Relaxed structures from a DFT study of an As vacancy near the interface of Al2O3 on In0.5Ga0.5As(110)

They can include metastable forms and reference structures, such as a clean host or a free molecule. Learned potentials proposed many of the starting structures, and made any amorphous part.

A periodic cell (Al60As53Ga30H4In24O90, charge -1), relaxed in r2SCAN:
261
Lattice="11.849 0 0 0 12.4576 0 0.4713 -0.3127 30.4117" pbc="T T T"
As 1.633 4.075 0.151
As 1.628 8.169 0.194
As 7.36 8.225 0.195
As 1.623 12.363 0.308
As 7.813 4.12 0.461
Ga 3.095 6.127 0.499
Ga 9.07 1.88 0.668
Ga 8.898 6.427 0.699
Ga 8.935 10.002 0.734
Ga 2.745 2.032 0.837
Ga 2.736 10.232 0.835
As 7.725 12.248 0.781
H 8.525 12.261 2.067
In 0.225 4.072 2.384
In 6.111 4.107 2.547
In 6.066 8.14 2.497
In 0.285 8.15 2.458
In 0.161 12.29 2.502
As 4.454 2.049 2.573
As 10.488 1.972 2.644
As 4.421 6.103 2.603
As 10.438 6.138 2.59
As 4.398 10.183 2.631
As 10.449 10.169 2.641
In 5.841 12.329 2.697
Ga 3.058 1.975 4.649
As 1.689 4.042 4.606
As 7.643 8.131 4.617
As 1.712 12.321 4.627
As 7.636 12.307 4.633
Ga 9.014 1.948 4.679
As 7.652 4.019 4.676
Ga 3.122 6.078 4.699
Ga 9.057 6.069 4.696
As 1.71 8.133 4.665
Ga 3.053 10.223 4.726
Ga 8.998 10.21 4.66
As 4.475 1.918 6.65
In 6.036 8.146 6.713
In 11.902 8.124 6.727
As 4.456 10.238 6.74
As 10.337 10.245 6.726
In 6.085 12.316 6.733
In 11.943 12.326 6.703
As 10.346 1.948 6.768
In 0.203 3.952 6.789
In 6.079 3.988 6.821
As 10.353 6 6.819
As 4.456 6.055 6.763
Ga 8.934 1.987 8.844
Ga 3.059 6.015 8.821
As 1.682 8.103 8.782
As 7.65 8.169 8.786
Ga 3.037 10.182 8.788
Ga 8.969 10.29 8.802
As 1.717 12.277 8.755
As 7.586 -0.091 8.866
Ga 3.407 1.67 8.88
As 1.876 3.825 8.868
Ga 8.9 6.008 8.897
As 7.427 3.947 9.076
In 5.535 0.384 10.543
In 6.033 8.198 10.848
As 4.493 10.361 10.761
As 10.354 10.358 10.836
In 0.169 -0.028 10.87
As 10.345 2.006 10.902
In 12.016 4.029 10.877
As 4.45 6.072 10.853
As 10.377 6.112 10.9
In 11.925 8.241 10.862
In 5.559 3.651 11.33
As 1.953 0.148 12.832
As 7.346 0.105 12.764
Ga 3.161 10.43 12.816
Ga 8.796 10.473 12.763
Ga 8.966 6.179 12.949
Ga 3.056 6.275 12.858
As 7.609 8.274 12.939
As 1.732 8.372 12.896
Ga 8.898 2.036 12.951
Ga 3.46 2.326 12.981
As 1.767 4.171 12.965
As 7.562 4.132 13.06
In 11.955 0.004 14.733
As 10.242 10.449 14.755
As 10.436 2.08 14.938
In 11.89 8.434 14.905
As 4.558 10.46 14.859
In 12.02 4.14 15.031
As 4.357 6.222 14.972
As 10.429 6.237 14.979
In 5.98 8.276 15.018
In 6.265 0.058 15.203
In 6.013 4.159 15.216
As 4.483 2.068 15.26
Ga 2.588 6.521 16.666
Ga 3.005 10.376 16.723
As 1.562 -0.041 16.92
Ga 8.945 10.348 16.869
Ga 2.783 2.069 17.034
As 7.951 3.89 17.031
Ga 9.03 6.088 16.993
As 7.587 8.129 17.136
As 1.348 8.552 17.121
Ga 9.6 1.806 17.268
As 1.488 4.311 17.321
As 7.8 0.036 17.385
H 3.959 10.479 17.988
O 3.56 6.677 18.315
O 10.334 10.024 18.258
O 10.814 2.834 18.444
H 7.308 3.993 18.409
O 3.398 1.463 18.914
O 9.993 5.577 18.866
O 10.451 0.505 19.047
O 4.972 4.088 19.114
Al 11.343 4.451 19.066
Al 10.993 11.372 19.177
Al 2.105 0.164 19.28
Al 3.771 5.302 19.369
Al 3.863 7.868 19.567
Al 7.046 8.468 19.586
O 5.163 9.047 19.56
Al 9.744 9.13 19.691
O 8.051 9.899 19.663
O 0.794 11.204 19.727
O 8.768 7.688 19.869
Al 11.167 1.841 19.953
Al 4.028 2.704 19.988
O 6.269 11.585 20.052
O 2.779 4.097 20.233
Al 9.008 6.055 20.249
O 1.104 1.38 20.271
O 2.304 8.39 20.349
Al 4.856 10.634 20.307
O 3.2 11.305 20.255
O 5.936 2.321 20.397
Al 6.249 4.04 20.354
O 0.726 5.729 20.424
O 7.349 5.418 20.535
O 4.519 6.51 20.502
Al 1.887 10.13 20.528
O 11.291 8.563 20.649
Al 6.319 0.696 20.735
O 10.954 3.626 20.732
O 10.072 10.761 20.745
Al 8.108 11.218 20.747
Al 0.794 7.419 20.894
O 8.049 0.545 21.097
O 6.691 7.967 21.367
Al 1.663 4.629 21.492
Al 5.938 6.336 21.583
O 10.673 1.212 21.69
O 3.554 2.161 21.678
Al 1.864 1.799 21.793
O 5.447 4.508 21.896
O 9.829 5.949 21.875
Al 11.174 9.966 21.955
O 5.263 0.433 22.071
O 1.185 9.982 22.145
O 4.98 10.204 22.088
Al 9.013 1.42 22.226
Al 10.22 4.214 22.236
O 7.762 10.5 22.38
O 1.145 3.213 22.528
Al 6.457 9.269 22.527
O 8.752 3.156 22.605
O 2.625 5.452 22.719
O 0.574 7.106 22.714
O 1.422 0.509 22.957
Al 4.833 1.989 22.989
Al 10.633 7.166 23.002
Al 11.474 0.433 23.053
O 5.202 6.604 23.159
O 10.415 8.894 23.164
Al 4.765 11.623 23.222
Al 4.329 5.037 23.32
O 11.032 11.254 23.288
O 8.937 0.448 23.709
O 11.135 4.398 23.725
Al 1.966 9.675 23.702
O 2.898 8.195 23.817
O 6.459 1.979 23.893
Al 1.967 6.634 23.914
Al 7.958 11.392 23.938
O 4.284 3.431 24.046
O 4.097 0.745 24.149
Al 7.607 3.313 24.108
O 3.207 10.908 24.124
O 6.144 8.748 24.164
O 6.259 11.695 24.186
Al 0.474 3.002 24.304
O 11.188 1.564 24.371
Al 4.534 7.66 24.391
Al 2.355 0.569 24.483
O 10.138 6.731 24.629
Al 10.715 10.044 24.583
O 6.943 4.769 24.654
O 3.605 6.041 24.905
O 0.698 9.688 24.899
O 8.86 10.277 24.948
O 2.07 2.243 24.959
Al 9.512 1.283 25.229
Al 6.013 0.678 25.269
O 8.83 2.926 25.349
Al 11.242 5.346 25.267
O 0.916 6.407 25.394
Al 3.699 2.799 25.577
O 12.1 3.849 25.863
Al 6.562 8.526 25.884
O 2.065 -0.193 26.04
O 7.726 0.476 25.961
Al 3.33 11.028 25.963
O 7.532 7.028 26.065
O 4.827 8.193 26.111
Al 9.283 7.044 26.162
O 5.02 1.81 26.334
Al 6.863 5.325 26.287
O 4.933 11.471 26.307
O 10.774 10.319 26.355
Al 3.787 5.619 26.635
O 2.998 3.997 26.738
O 10.205 5.655 26.765
O 2.524 9.713 26.815
Al 0.654 9.95 26.759
Al 8.989 10.107 26.78
O 10.095 1.421 26.88
O 7.141 9.831 26.917
O 5.381 5.455 27.068
Al 1.19 6.826 27.146
Al 8.993 3.06 27.154
Al 1.329 3.673 27.266
O 9.456 8.38 27.292
O 2.909 6.972 27.429
O 7.743 4.323 27.487
Al 3.746 8.573 27.509
O 12.153 8.284 27.579
Al 7.93 0.347 27.728
Al 5.762 10.743 27.691
Al 1.765 0.319 27.821
O 0.948 1.972 27.812
O 0.497 11.458 27.947
O 0.751 5.279 27.952
O 9.087 11.472 27.974
Al 4.968 1.227 28.085
Al 11.091 1.855 28.248
O 6.288 -0.112 28.294
O 3.397 0.574 28.254
O 8.048 2 28.269
O 10.413 3.509 28.313
Al 10.864 5.213 28.358
O 4.747 9.584 28.477
Al 10.673 8.251 28.63
Al 10.731 11.478 28.799
Al 6.966 3.331 28.865
O 5.438 2.593 29.013
O 10.521 6.606 29.357
O 10.708 0.705 29.505
O 10.59 9.808 29.493
H 4.638 5.817 29.764

A periodic cell (Al60As53Ga30H4In24O90, net moment 1 μB), relaxed in r2SCAN:
261
Lattice="11.849 0 0 0 12.4576 0 0.4713 -0.3127 30.4117" pbc="T T T"
As 1.652 4.151 0.122
As 1.625 8.253 0.18
As 7.354 8.279 0.178
As 1.627 12.448 0.302
As 7.813 4.163 0.431
Ga 3.095 6.216 0.477
Ga 9.064 1.918 0.65
Ga 8.893 6.473 0.658
Ga 8.934 10.041 0.732
Ga 2.763 2.113 0.814
Ga 2.738 10.315 0.806
As 7.728 12.295 0.818
H 8.542 12.311 2.095
In 0.22 4.151 2.334
In 0.28 8.243 2.437
In 6.117 4.198 2.497
As 10.44 6.224 2.55
In 6.061 8.233 2.47
In 0.162 12.373 2.486
As 4.466 2.137 2.564
As 10.488 2.051 2.625
As 4.427 6.192 2.578
As 4.405 10.278 2.604
As 10.444 10.257 2.647
In 5.848 12.414 2.718
As 1.726 -0.044 4.614
Ga 9.008 2.038 4.649
Ga 3.051 2.076 4.602
As 1.686 4.144 4.56
As 7.674 4.131 4.612
Ga 9.047 6.213 4.63
As 1.728 8.25 4.632
As 7.639 8.264 4.589
As 7.606 -0.035 4.695
Ga 3.117 6.185 4.656
Ga 3.077 10.325 4.693
Ga 9.003 10.338 4.671
As 4.499 2.047 6.625
In 11.934 4.122 6.647
In 11.95 -0.043 6.676
As 10.358 2.028 6.724
In 6.093 4.154 6.719
As 4.459 6.19 6.719
As 10.366 6.212 6.729
In 0.116 8.29 6.71
In 6.067 8.262 6.702
As 4.471 10.348 6.724
In 6.095 -0.053 6.849
As 10.324 10.361 6.76
Ga 2.815 2.062 8.35
As 1.703 -0.048 8.797
Ga 8.972 2.012 8.799
As 7.65 4.102 8.817
As 1.676 4.15 8.782
Ga 3.115 6.204 8.789
Ga 9.005 6.185 8.826
As 1.734 8.286 8.784
As 7.649 8.276 8.794
Ga 3.142 10.348 8.81
Ga 8.923 10.421 8.838
As 7.501 0.036 9.038
In 5.954 3.712 10.842
As 4.519 6.038 10.803
As 10.35 10.353 10.841
As 4.557 10.539 10.814
In 11.95 -0.011 10.915
As 10.321 2.033 10.902
In 11.981 4.045 10.942
As 10.396 6.156 10.886
In 6.012 8.272 10.852
In 11.965 8.267 10.863
In 5.663 0.638 11.125
Ga 3.129 6.103 12.834
Ga 3.169 10.287 12.831
Ga 8.844 10.384 12.811
As 1.89 3.953 12.902
Ga 8.96 6.145 12.925
As 1.784 8.208 12.878
As 7.594 8.227 12.941
As 1.754 12.314 12.95
As 7.501 0.033 12.989
Ga 3.303 1.814 13.036
Ga 8.951 2.03 13.01
As 7.552 4.084 12.97
As 10.223 10.277 14.815
In 11.836 -0.142 14.891
As 10.443 6.117 14.941
In 11.917 8.298 14.88
As 4.56 10.378 14.883
As 10.472 2.039 14.971
In 0.264 4.054 14.988
As 4.377 6.141 14.966
In 5.992 8.203 15.042
In 6.009 4.067 15.126
As 4.484 1.964 15.247
In 6.26 -0.034 15.344
Ga 2.608 6.445 16.669
Ga 2.979 10.266 16.727
As 1.608 -0.106 16.936
Ga 8.933 10.251 16.917
As 7.932 3.831 16.977
Ga 9.045 6.01 16.986
Ga 2.802 2.018 17.05
As 1.324 8.447 17.108
As 7.586 8.045 17.158
Ga 9.597 1.782 17.292
As 1.504 4.248 17.314
As 7.846 -0.034 17.461
H 3.901 10.315 18.012
H 7.18 3.982 18.285
O 3.579 6.635 18.314
O 10.342 9.969 18.28
O 10.818 2.8 18.454
O 9.985 5.529 18.85
O 3.403 1.423 18.926
O 10.474 0.466 19.051
O 4.981 4.048 19.135
Al 11.345 4.417 19.083
Al 10.992 11.326 19.197
Al 2.105 0.121 19.302
Al 3.786 5.269 19.383
Al 3.869 7.836 19.565
Al 7.049 8.42 19.609
O 5.176 9.01 19.579
Al 9.746 9.085 19.717
O 8.051 9.853 19.678
O 0.796 11.16 19.742
O 8.771 7.643 19.875
Al 11.17 1.805 19.967
Al 4.027 2.668 20.002
O 6.268 11.548 20.069
O 2.78 4.068 20.235
Al 9.007 6.007 20.246
O 1.108 1.345 20.284
O 2.301 8.351 20.341
Al 4.861 10.592 20.337
O 3.206 11.263 20.262
O 5.937 2.282 20.42
Al 6.246 4 20.389
O 0.718 5.687 20.413
O 7.352 5.369 20.53
O 4.524 6.482 20.509
Al 1.893 10.09 20.543
O 10.947 3.592 20.739
O 11.29 8.525 20.665
Al 6.314 0.657 20.763
O 10.071 10.725 20.758
Al 8.104 11.182 20.754
Al 0.792 7.379 20.893
O 8.046 0.507 21.114
O 6.703 7.926 21.388
Al 1.664 4.599 21.498
Al 5.936 6.304 21.6
O 10.67 1.182 21.7
O 3.551 2.136 21.691
Al 1.861 1.771 21.808
O 5.45 4.485 21.918
O 9.83 5.915 21.871
Al 11.18 9.937 21.97
O 5.244 0.395 22.086
O 4.98 10.163 22.109
Al 9.01 1.391 22.238
Al 10.215 4.183 22.245
O 1.19 9.947 22.158
O 7.76 10.466 22.389
O 1.14 3.187 22.534
Al 6.461 9.232 22.544
O 8.745 3.127 22.612
O 2.626 5.425 22.723
O 0.571 7.065 22.71
O 1.42 0.485 22.974
Al 4.826 1.957 23.006
Al 10.628 7.138 22.999
Al 11.471 0.408 23.067
O 5.193 6.584 23.169
O 10.42 8.867 23.177
Al 4.76 11.585 23.243
Al 4.326 5.014 23.34
O 11.034 11.228 23.297
O 8.935 0.421 23.721
O 11.129 4.372 23.732
Al 1.965 9.651 23.721
O 2.891 8.168 23.829
O 6.453 1.95 23.899
Al 1.962 6.608 23.916
Al 7.955 11.364 23.943
Al 7.596 3.289 24.113
O 4.279 3.405 24.058
O 3.212 10.876 24.143
O 4.094 0.719 24.172
O 6.14 8.722 24.181
O 6.258 11.667 24.199
Al 0.467 2.983 24.315
O 11.184 1.542 24.383
Al 4.528 7.64 24.404
Al 2.35 0.559 24.5
O 10.126 6.705 24.626
Al 10.713 10.023 24.596
O 6.927 4.746 24.655
O 3.601 6.018 24.917
O 0.694 9.668 24.915
O 2.065 2.231 24.974
O 8.858 10.253 24.956
Al 9.503 1.263 25.238
Al 6.001 0.648 25.284
Al 11.232 5.328 25.27
O 8.822 2.907 25.354
O 0.906 6.391 25.394
Al 3.697 2.786 25.594
O 12.09 3.834 25.874
Al 6.554 8.509 25.9
O 7.719 0.459 25.974
Al 3.33 11.017 25.978
O 2.059 -0.209 26.052
O 7.524 7.011 26.074
O 4.819 8.178 26.128
Al 9.275 7.032 26.159
O 5.023 1.801 26.35
Al 6.852 5.31 26.285
O 4.934 11.47 26.321
O 10.771 10.323 26.369
Al 3.782 5.607 26.649
O 2.993 3.985 26.753
O 10.194 5.645 26.768
O 2.521 9.705 26.831
Al 0.652 9.947 26.769
Al 8.982 10.099 26.787
O 10.086 1.408 26.89
O 7.135 9.819 26.929
O 5.376 5.435 27.082
Al 1.181 6.819 27.14
Al 8.984 3.046 27.157
Al 1.322 3.669 27.273
O 9.452 8.371 27.289
O 2.899 6.96 27.438
O 7.734 4.308 27.482
Al 3.738 8.562 27.523
O 12.148 8.277 27.584
Al 7.922 0.339 27.739
Al 5.759 10.733 27.704
Al 1.762 0.316 27.83
O 0.945 1.969 27.827
O 0.739 5.277 27.954
O 0.497 11.455 27.964
O 9.076 11.462 27.988
Al 4.967 1.215 28.096
Al 11.087 1.851 28.25
O 6.284 -0.123 28.314
O 3.396 0.565 28.258
O 8.037 1.992 28.28
O 10.404 3.502 28.32
Al 10.854 5.207 28.357
O 4.737 9.581 28.492
Al 10.666 8.254 28.626
Al 10.725 11.479 28.794
Al 6.95 3.328 28.856
O 5.427 2.579 29.04
O 10.509 6.606 29.357
O 10.697 0.706 29.512
O 10.586 9.811 29.499
H 4.644 5.912 29.748

A periodic cell (Al60As53Ga30H4In24O90, charge +2, net moment 1 μB), relaxed in r2SCAN:
261
Lattice="11.849 0 0 0 12.4576 0 0.4713 -0.3127 30.4117" pbc="T T T"
As 1.668 4.142 0.096
As 1.638 8.226 0.156
As 7.349 8.268 0.16
As 1.644 12.432 0.278
As 7.824 4.151 0.415
Ga 3.11 6.197 0.452
Ga 9.071 1.906 0.62
Ga 8.891 6.466 0.64
Ga 8.929 10.03 0.71
Ga 2.757 10.294 0.748
Ga 2.786 2.102 0.763
As 7.737 12.283 0.786
H 8.554 12.3 2.062
In 0.229 4.133 2.293
In 0.287 8.221 2.398
In 6.066 8.214 2.441
In 0.175 12.351 2.447
As 4.483 2.119 2.531
In 6.134 4.176 2.463
As 10.451 6.204 2.528
As 10.504 2.031 2.597
As 4.447 6.167 2.556
As 10.458 10.238 2.616
As 4.416 10.257 2.566
In 5.856 12.394 2.656
As 1.709 4.123 4.522
Ga 9.028 2.016 4.605
Ga 3.065 2.053 4.551
As 7.696 4.106 4.584
Ga 3.138 6.159 4.617
Ga 9.065 6.186 4.596
As 1.752 8.218 4.589
As 7.661 8.237 4.555
Ga 3.085 10.301 4.637
Ga 9.018 10.31 4.622
As 1.747 12.392 4.579
As 7.63 12.399 4.63
As 4.512 2.027 6.593
In 0.122 4.103 6.6
In 0.131 12.387 6.629
As 10.401 2.01 6.682
In 6.099 4.131 6.658
As 4.48 6.17 6.693
As 10.386 6.176 6.705
In 0.149 8.243 6.653
In 6.098 8.232 6.653
As 4.488 10.305 6.675
As 10.378 10.318 6.697
In 6.08 12.372 6.724
Ga 2.829 2.03 8.304
Ga 3.13 6.18 8.74
As 1.746 8.25 8.75
Ga 3.146 10.308 8.728
As 1.73 -0.08 8.764
As 7.669 -0.027 8.802
Ga 9.059 2.019 8.757
As 1.706 4.121 8.757
As 7.678 4.066 8.761
Ga 9.046 6.17 8.8
As 7.678 8.242 8.76
Ga 9.037 10.324 8.773
As 4.496 6.066 10.802
In 6.077 8.223 10.831
In 12.008 8.254 10.839
As 10.399 10.34 10.827
As 4.531 10.409 10.773
In 11.978 -0.007 10.86
In 6.111 0.093 10.903
As 10.343 2.022 10.893
In 6.133 3.964 10.878
In 11.979 4.043 10.877
As 10.416 6.157 10.878
Ga 8.93 10.344 12.818
As 1.794 -0.104 12.913
As 1.799 4.086 12.93
Ga 3.179 6.171 12.881
Ga 9.016 6.167 12.937
As 7.629 8.224 12.937
As 1.804 8.25 12.877
Ga 3.229 10.305 12.857
As 7.6 0.009 13.043
Ga 9.015 2.029 13.018
As 7.619 4.081 13.038
Ga 2.891 1.99 13.491
As 10.272 10.279 14.836
In 11.865 -0.129 14.896
In 11.967 8.312 14.903
As 4.587 10.373 14.889
As 10.476 2.032 15.014
As 4.403 6.174 14.998
As 10.439 6.165 14.983
In 12.047 4.094 15.06
In 6.046 8.213 15.053
In 6.04 4.12 15.18
In 6.248 -0.05 15.346
As 4.505 2.008 15.31
Ga 2.621 6.458 16.704
Ga 3.011 10.298 16.742
As 1.625 -0.086 16.934
Ga 8.931 10.254 16.93
As 7.955 3.819 17.007
Ga 9.04 6.015 17.037
Ga 2.775 2.056 17.112
As 1.362 8.482 17.128
As 7.595 8.06 17.175
As 1.499 4.277 17.328
As 7.828 -0.037 17.449
Ga 9.66 1.717 17.385
H 3.979 10.393 17.981
H 7.157 4.022 18.278
O 3.581 6.64 18.341
O 10.332 9.996 18.285
O 10.854 2.838 18.478
O 3.389 1.451 18.929
O 9.976 5.553 18.865
O 10.479 0.508 19.008
Al 11.35 4.462 19.146
O 4.984 4.061 19.153
Al 10.971 11.352 19.215
Al 2.095 0.129 19.321
Al 3.801 5.286 19.424
Al 3.859 7.847 19.596
Al 7.034 8.444 19.634
O 5.162 9.026 19.58
Al 9.736 9.102 19.725
O 8.044 9.875 19.681
O 0.783 11.185 19.733
O 8.753 7.66 19.87
Al 11.172 1.836 19.995
Al 4.022 2.685 20.023
O 6.256 11.563 20.073
O 2.77 4.087 20.239
O 3.189 11.265 20.247
O 1.101 1.358 20.292
Al 8.99 6.029 20.267
O 2.279 8.357 20.342
Al 4.85 10.607 20.35
O 5.924 2.289 20.431
Al 6.243 4.006 20.421
O 0.685 5.681 20.406
O 7.343 5.381 20.542
O 4.521 6.503 20.538
Al 1.868 10.098 20.546
O 11.278 8.543 20.657
Al 6.298 0.665 20.788
O 10.919 3.604 20.766
O 10.065 10.752 20.76
Al 8.081 11.191 20.778
Al 0.767 7.383 20.901
O 8.035 0.52 21.112
O 6.694 7.943 21.401
Al 1.654 4.608 21.513
Al 5.933 6.317 21.628
O 10.654 1.174 21.69
O 3.537 2.148 21.698
Al 1.849 1.78 21.826
O 5.439 4.498 21.933
O 9.812 5.931 21.883
Al 11.163 9.95 21.983
O 5.21 0.395 22.09
O 4.962 10.168 22.113
Al 8.995 1.399 22.245
O 1.172 9.959 22.159
Al 10.184 4.197 22.271
O 7.746 10.476 22.403
O 1.124 3.199 22.538
O 8.722 3.133 22.619
Al 6.444 9.245 22.565
O 2.618 5.439 22.725
O 0.554 7.065 22.707
O 1.403 0.49 22.979
Al 4.805 1.96 23.024
Al 10.614 7.145 23.019
Al 11.453 0.413 23.074
O 5.186 6.595 23.189
O 10.403 8.873 23.178
O 11.016 11.233 23.306
Al 4.736 11.587 23.254
Al 4.319 5.025 23.364
O 8.922 0.425 23.722
O 11.114 4.384 23.743
Al 1.946 9.656 23.727
O 2.874 8.175 23.834
O 6.434 1.946 23.9
Al 1.95 6.613 23.927
Al 7.937 11.375 23.967
Al 7.569 3.289 24.126
O 4.26 3.409 24.065
O 3.194 10.879 24.147
O 4.075 0.723 24.184
O 6.118 8.735 24.197
O 6.235 11.667 24.201
Al 0.449 2.992 24.325
O 11.162 1.556 24.377
Al 4.511 7.652 24.419
Al 2.33 0.564 24.509
O 10.11 6.714 24.639
Al 10.694 10.027 24.608
O 6.896 4.746 24.66
O 3.585 6.024 24.925
O 0.674 9.671 24.918
O 2.046 2.237 24.978
O 8.84 10.252 24.967
Al 9.485 1.268 25.24
Al 5.976 0.641 25.296
Al 11.216 5.334 25.283
O 8.8 2.909 25.359
O 0.89 6.396 25.398
Al 3.681 2.79 25.603
O 12.072 3.838 25.883
Al 6.537 8.513 25.914
O 7.702 0.447 25.97
Al 3.315 11.019 25.982
O 2.045 -0.206 26.058
O 7.504 7.013 26.079
O 4.802 8.185 26.143
Al 9.253 7.033 26.169
Al 6.831 5.313 26.292
O 4.917 11.478 26.329
O 5.011 1.808 26.359
O 10.754 10.323 26.382
Al 3.767 5.611 26.659
O 2.979 3.989 26.759
O 10.175 5.647 26.776
O 2.504 9.708 26.835
Al 0.638 9.949 26.774
Al 8.963 10.099 26.797
O 10.068 1.406 26.89
O 7.115 9.821 26.945
O 5.359 5.436 27.097
Al 1.168 6.821 27.146
Al 8.966 3.051 27.16
Al 1.31 3.672 27.278
O 9.432 8.371 27.299
O 2.885 6.963 27.448
O 7.716 4.312 27.487
Al 3.719 8.567 27.535
O 12.135 8.279 27.589
Al 7.905 0.338 27.736
Al 5.739 10.737 27.716
Al 1.748 0.321 27.829
O 0.932 1.973 27.829
O 0.725 5.279 27.961
O 0.484 11.461 27.967
O 9.06 11.464 27.994
Al 4.955 1.219 28.102
Al 11.074 1.854 28.241
O 6.268 -0.119 28.321
O 3.379 0.579 28.267
O 8.014 1.992 28.275
O 10.388 3.501 28.324
Al 10.841 5.205 28.358
O 4.707 9.594 28.513
Al 10.654 8.253 28.624
Al 10.711 11.48 28.785
Al 6.928 3.328 28.853
O 5.409 2.575 29.064
O 10.502 6.605 29.364
O 10.689 0.711 29.511
O 10.579 9.811 29.498
H 4.676 5.898 29.742
